{"compound": "gas-phase DI channel e⁻ + C₂F₂ → 2e⁻ + C₂F⁺ + F", "system": "parent molecule: difluoroacetylene", "method": "PBE0-D3(BJ)//ωB97X-D3(BJ)", "0 K thermochemical threshold energy [eV]": 16.44}
{"compound": "an O vacancy with added H near the interface of amorphous Al2O3 on amorphous InGaZnO4", "system": "0.6 Å into the amorphous Al2O3 from interface 1", "method": "HSE", "remark": "one site in one model; a lower structure may be missing; the passivant doesn't stay bonded at the defect; its depth differs with its charge; not checked against measurements", "defect passivation energy, H₂ molecule reference, mid-gap Fermi level of amorphous InGaZnO₄ (negative = energy released) [eV]": -1.77}
{"compound": "amorphous Ga-Zn-O with Ga:Zn = 1:1", "system": "Ga atom (neighbours O at 1.81, 1.84, 1.84 and 1.85 Å; nearest metal Ga at 2.97 Å; 3.82 Å from the defect) at an O vacancy (charge +1; the missing O was bonded to 2 Ga and 1 Zn; nearest metals Ga at 1.8 Å, Ga at 1.9 Å, Zn at 2.6 Å, Ga at 3.5 Å and Ga at 3.8 Å)", "method": "HSE06 on r2SCAN geometries", "remark": "not checked against measurements; a learned potential made the glass; this method's Ga and In couplings were 30 to 70% too small in two measured radicals; the isotropic part lacks core polarization; this form is never the stable one in HSE06", "⁶⁹Ga isotropic hyperfine coupling constant [MHz]": -12.9, "smallest-magnitude principal component of the ⁶⁹Ga HFC tensor [MHz]": -12.4, "⁶⁹Ga hyperfine tensor eigenvalue of second-largest magnitude [MHz]": -12.8, "largest-magnitude principal component of the gallium-69 hyperfine interaction [MHz]": -13.5}
{"compound": "interstitial hydrogen at the Σ = 11 (113)[11̄0] symmetrical tilt grain boundary in fluorite-type CoSi₂", "system": "preferred segregation site, areal solute density 1/0.94 nm⁻²", "method": "r²SCAN", "minimum H-Co distance from the solute [angstrom]": 1.52, "minimum H-Si distance from the solute [angstrom]": 1.78, "Q_Bader(H solute) [e]": -0.40, "Voronoi volume of the H solute [Å3]": 11.7}
{"compound": "BaTiO₃(001) thin-film capacitor (polar tetragonal P4mm phase) with Co-terminated CoAl(001) electrodes at zero bias (short circuit)", "system": "16 cation planes thick, ending in TiO2 below and BaO above, CsCl-type CoAl strained to fit the film, abrupt single-domain model", "method": "spin-polarized r2SCAN+rVV10 on geometries relaxed without spin", "remark": "not checked against measurements", "excess energy of the P↑ state over the P↓ state [J/m²]": 0.10}
{"compound": "the rock-salt TaC(001) / hcp Ru(0001) junction", "system": "listed from the bottom up, matched at 3:5 surface cells, strained by up to 2.5%, each crystal's close-packed rows turned from the last one's by 14°", "method": "r2SCAN + Landauer transport", "remark": "this method missed its lab check on sharp joins of pure metals; an idealized interface", "resistance-area product [fΩ m²]": 1.08, "average electron reflection probability R from the lower TaC side [%]": 44.5, "average reflection probability R for electrons incident from the upper Ru side [%]": 69.2, "Landauer conductance divided by cross-sectional area [×10¹⁵ S/m²]": 0.5286}
{"compound": "amorphous InGaZnO4", "system": "Zn atom (with a share of the trapped electrons; neighbours O at 1.96, 1.99 and 2.11 Å; nearest metal Ga at 2.46 Å; 3.58 Å from the defect) at interstitial H (charge -1; as a hydroxyl; nearest metals In at 2.6 Å, Zn at 2.6 Å, Ga at 2.7 Å, In at 2.7 Å and In at 2.7 Å)", "method": "HSE06 ΔSCF on r2SCAN geometries", "remark": "not checked against measurements; a learned potential made the glass; metals trap two of the electrons, and in HSE06 such forms are almost never as stable as charge +1; without the cell's charged background, about 0.2 eV higher per unit of positive charge", "Zn 2p chemical shift in binding energy, referenced to the average of all Zn sites in the defect-free film [eV]": 0.07}
{"compound": "Si at the (21-31) twin boundary in hcp Ru", "system": "substituting for Ru 1.7 Å from the boundary plane, one solute atom per 0.93 nm²", "method": "r²SCAN", "remark": "this method missed its lab check", "segregation energy relative to a substitutional site in bulk Ru (negative = favorable segregation) [eV]": -0.88}
{"compound": "wurtzite-structure AlN containing 8.33 at.% indium and 8.33 at.% lanthanum relative to total cations", "system": "zero stress, one Al₄₀In₄La₄N₄₈ special quasirandom structure (SQS), single-domain", "method": "DFT-LDA", "remark": "not checked against measurements", "second-order elastic constant C11 [GPa]": 316, "second-order elastic constant C12 [GPa]": 138, "second-order elastic constant C13 [GPa]": 111, "second-order elastic constant C33 [GPa]": 315, "second-order elastic constant C44 [GPa]": 84}
{"compound": "reaction Al(CH3CH(CH2)CH3)(CH3CH(CH3)O)* → Al(CH3CH(CH3)O)* + CH3CH(CH2)CH3* on Al-terminated Al3Ti(110)", "method": "RPBE//rev-vdW-DF2", "remark": "this method puts whole depositions too far uphill", "reaction energy relative to isolated adsorbed species, without coadsorbate interactions [eV]": 0.68}
{"compound": "Cu(111) whose terrace holds 1.1 F atoms per nm²", "system": "etch step *Cu + *F → CuF(g) (the Cu is an adatom, and takes F from the terrace), 0.88 nm² surface cell", "method": "r2SCAN+rVV10", "copper-fluorine distance in the transition-state geometry, for the bond that forms [angstrom]": 2.38, "length of the shortest of 3 scissile Cu-F bonds in the transition-state geometry [angstrom]": 2.07, "Cu–F separation at the saddle point (longest of 3 bonds broken in the reaction) [angstrom]": 2.34, "ω_imag at the TS, lower bound on its absolute value [cm-1]": 66}
{"compound": "B2 PdAl", "space_group": "Pm3̄m", "method": "RPBE + Boltzmann transport with electron-phonon scattering", "remark": "the same calculation in r2SCAN missed its lab check on Hall coefficients for a constant mean free path", "ordinary low-field Hall coefficient RH at 295 K (negative for electrons) [×10⁻¹⁰ m³/C]": 0.270, "phonon-limited μH(295 K) [cm2/V·s]": 3.2}
{"compound": "gas-phase dissociative electron attachment e⁻ + InH3(NHMe2) → InH3⁻ + HNMe2", "method": "ωB97M-V//ωB97X-D3(BJ)", "remark": "not checked against measurements", "0 K thermochemical threshold energy [eV]": 0.38}
{"compound": "methylated a-SiO₂ slab modeling SiOCH, bearing 2.8 Si-CH₃ groups and 1.4 OH groups per nm²", "system": "full inhibitor layer of butyl(dimethylamino)dimethylsilane (bound by SiMe2(nBu)(NMe2) + H* → SiC6H15* + C2H7N), in-plane cell area 1.45 nm², areal density of 0.7 molecules/nm²", "method": "r2SCAN+rVV10", "remark": "another form might fill its gaps; one patch of a glass that a learned potential made; the slab may have a lower form", "covered area fraction (van der Waals spheres)": 0.32, "widest opening diameter [angstrom]": 7.3, "mean z_top of the molecules above the surface [angstrom]": 3.4}
{"compound": "second intermediate in the aqueous cleavage of the Ge-Ge bond of Ge(GeH3)(OH)2-GeH3 (a cluster model of germanium) by water", "system": "3 further explicit waters, in pure water, associative path; at this point: with the bond broken and a new group on the center", "method": "B3LYP-D4/C-PCM", "r(Ge–Ge_leaving) [angstrom]": 4.181}
{"compound": "clean NiSi(010) slab (Miller indices referred to the Pnma cell with b shortest)", "system": "C atom (bonded to 2 C and F; one of 2 alike) of intact adsorbed hexafluorobutadiene, areal coverage of 0.89 per square nanometer", "method": "RPBE ΔSCF on r2SCAN+rVV10 geometries", "remark": "its lab check passed, but had no case like this; the thin slab distorts; the surface is metastable, as it has a lower form; at best metastable, as a reacted form is lower", "C 1s core-level binding energy (CLBE, Fermi-level reference, aligned to one measured peak) [eV]": 286.36}
{"compound": "Si0.5Ge0.5(100)-(2×1), with one H on each dimer atom", "system": "etch step (*Ge)SiH3 + H(g) → *Ge• + SiH4(g) (H• breaking the last Si-Ge back bond, from the Si side; once the site has reacted with 2 H2), at a site where one Si atom starts bonded to H at 1.48, H at 1.48, H at 1.49, Ge at 2.39 Å, 1.22 nm² cell", "method": "HSE06-D3(BJ)//r2SCAN+rVV10", "remark": "not checked against measurements; its electronic state is in doubt; one random arrangement of the alloy", "final-state energy before desorption, relative to the separated reactants [eV]": -1.67, "product desorption energy [eV]": 0.36}
{"compound": "gaseous WF4Cl", "system": "name: chlorotetrafluorotungsten", "method": "ωB97M-V//ωB97X-D3(BJ)", "W 5d AO contribution to the excess-electron MO (optimized anion) [%]": 69, "F 2p AO contribution to the excess-electron MO (optimized anion) [%]": 16, "Cl 3p AO contribution to the excess-electron MO (optimized anion) [%]": 9, "proportion of the added electron's orbital lying outside the occupied shells of the free atoms at the optimized anion geometry [%]": 5, "r_rms of the extra electron's orbital in the relaxed anion [angstrom]": 1.5}
{"compound": "reaction HF + SiF(OH)₂(CH₂SiH₃) → SiH₃(CH₃) + SiF₂(OH)₂ in aqueous solution", "system": "1 M undissociated species in pure water, implicit solvent only", "method": "ωB97M-V/C-PCM//B3LYP-D4", "remark": "checked against only a few measurements", "Gibbs free energy change for the reaction at 25 °C [kJ/mol]": -123.0}
{"compound": "the first transition state in the aqueous cleavage of the B-O bond of [B(OH)3-OH]⁻ by H2O2 (keeping its O-O bond)", "system": "3 further explicit waters, etchant at 1 mol/L, dissociative path; at this point: B-O breaks and H transfer", "method": "ωB97M-V/SMD//B3LYP-D4", "B(central)–O(leaving) Wiberg index": 0.27, "q_IAO(central B) [e]": 0.93, "leaving-oxygen IAO charge [e]": -0.74}
{"compound": "amorphous In-Ga-Zn oxide (In:Ga:Zn = 2:1:1)", "system": "In atom (bonded to 5 O; to 6 O without the defect; 3.22 Å from the defect) at interstitial H (charge +1; as a hydroxyl; nearest metals Ga at 2.5 Å, In at 2.6 Å, In at 2.6 Å, Zn at 2.8 Å and In at 2.9 Å)", "method": "LAK on r2SCAN geometries", "remark": "such values missed their lab check, which had only other elements; a learned potential made the glass", "QCC C_Q for In-115 [MHz]": 390}
{"compound": "Cu2O(100) with 5.6 bridging OH per nm² (a model of copper's native oxide)", "system": "reaction O-H* + HfCp(OMe)3 → O-Hf(C5H5)(OMe)2* + MeOH (HfCp(OMe)3 = (cyclopentadienyl)trimethoxohafnium), 1.43 nm² cell, gas at 10 Pa", "method": "transition-state theory on optB88-vdW//r2SCAN+rVV10", "remark": "r2SCAN+rVV10 missed its lab check on sticking probabilities", "base-10 logarithm of the per-site net rate in s⁻¹ at 150 °C, assuming no competing reactions": 4.1, "base-10 logarithm of the per-site net rate in s⁻¹ at 250 °C, assuming no competing reactions": 4.1, "base-10 logarithm of the per-site net rate in s⁻¹ at 350 °C, assuming no competing reactions": 3.8, "base-10 logarithm of the per-site net rate in s⁻¹ at 450 °C, assuming no competing reactions": 2.9}
{"compound": "clean molybdenum (110) surface", "system": "reaction SiMe3(NHSiMe3) → C6H18NSi2* + H* (by C-H scission; SiMe3(NHSiMe3) = hexamethyldisilazane), 1.12 nm² surface unit cell, gas-phase pressure of 10 Pa", "method": "transition-state theory on r2SCAN+rVV10", "remark": "this method missed its lab check on sticking probabilities; with estimated vibrations", "Arrhenius activation energy Ea with the adsorbed state as initial state, T = 250 °C [eV]": 0.37, "log10(ν / s⁻¹) of the reaction out of the adsorbed state at 250 °C": 13.5, "log10 of the rate constant from the adsorbed state in s⁻¹ at 250 °C": 10.0, "base-10 logarithm of the reverse rate coefficient in s⁻¹ at 250 °C": -2.3, "log10 of the reaction probability at 250 °C": -0.1}
{"compound": "monolayer GaSe-type AlS on a polar monolayer of CuInP2S6", "system": "√3×√3 on 1×1 cells, rotated by 30°, the polar layer strained to fit, the polar layer's dipole towards GaSe-type AlS, which lies on its side with the Cu", "method": "HSE06-D3(BJ) on r2SCAN+rVV10 geometries", "remark": "not checked against measurements", "V(top vacuum) − V(bottom vacuum) [V]": 0.581}
{"compound": "B-Ta2O5", "space_group": "C2/c", "system": "As on Ta's site", "method": "r2SCAN with HSE06 band edges + a polaron self-interaction correction", "remark": "a charge may not be stable; the host's gap is unsure; the carriers probably lie mostly on the host's atoms", "(+1/0) charge transition level above the VBM [eV]": 0.84, "(+1/0) charge transition level below the CBM [eV]": 3.90}
{"compound": "the reaction Ta(NH)Br4* → TaNBr4* + H* on N-terminated ε-TaN(10-11)", "method": "harmonic transition-state theory on rev-vdW-DF2", "remark": "this method missed its lab check on barriers", "log10 of the forward rate constant in s⁻¹ at 200 °C": 4.2, "log10 of the forward rate constant in s⁻¹ at 300 °C": 5.8, "log10 of the forward rate constant in s⁻¹ at 400 °C": 6.9, "log10(k_rev/s⁻¹) at 300 °C, per site at unit coverages": -2.8}
{"compound": "Ir(111) slab with a p(2×2) array of O adatoms in threefold fcc positions (¼ monolayer)", "system": "Ga atom (in C2H5Ga; bonded to C, and to O and 2 Ir of the surface) of reacted GaEt3 (split into C2H5Ga (on Ir and O), C2H5 (on O) and C2H5 (on Ir)), areal coverage of 0.98 per square nanometer", "method": "RPBE ΔSCF on r2SCAN+rVV10 geometries", "remark": "its lab check passed, but had no case like this; its calibration, in a metal, may not carry over; other products may be lower", "Ga 2p3/2 core-level binding energy (CLBE, Fermi-level reference, aligned to one measured peak) [eV]": 1116.09}
{"compound": "O-vacancy defect in an a-In-Ga-O film composition of In:Ga = 1:1 (atomic)", "system": "average of all samples", "method": "HSE06 (relaxed in HSE06)", "remark": "a learned potential made the glass; not checked against measurements", "effective long-range hopping barrier with the deepest site as energy zero, charge +2 [eV]": 1.43}
{"compound": "Si–O bond cleavage in SiF₃-OSi(OH)₂F (a cluster model of SiO₂) by HF together with H₃O⁺ in aqueous solution", "system": "associative mechanism, not the lowest pathway located, 3 additional explicit waters, preformed etchant complex at 1 mol/L", "method": "ωB97M-V/SMD//B3LYP-D4", "remark": "this method missed its lab check", "activation free energy at 25 °C (largest rise from the reactants or any earlier minimum) [kJ/mol]": 41.1}
{"compound": "O-deficient orthorhombic Pca2_1 ZrO₂ with uncompensated vacancies on 3.12% of the O sites", "system": "(111) film under -2% biaxial epitaxial strain, Zr₃₂O₆₂ cell", "method": "r²SCAN", "remark": "not checked against measurements", "a-axis length [angstrom]": 5.231, "b-axis lattice parameter [angstrom]": 5.037, "lattice parameter c [angstrom]": 5.046}
{"compound": "gaseous AsCl2(NHtBu)", "system": "name: (tert-butylamino)dichloroarsine", "method": "ωB97M-V//ωB97X-D3(BJ)", "N 2p AO contribution to the ionized MO (vertical ionization) [%]": 66, "Cl 3p AO contribution to the ionized MO (vertical ionization) [%]": 14, "C 2p AO contribution to the ionized MO (vertical ionization) [%]": 12, "rms radius of the hole orbital for vertical ionization [angstrom]": 1.8}
{"compound": "gas-phase reaction Al(CH2CHCH2)(N(CH3)2)2 → Al(CH2CHCH)(N(CH3)2) + HN(CH3)2", "method": "CCSD(T)//PBE0-D3(BJ)", "remark": "the same calculation in ωB97M-V missed its lab check on main-group barriers; the saddle lies below the separated products", "enthalpy of activation at 298 K for a single step [kJ/mol]": 154.9}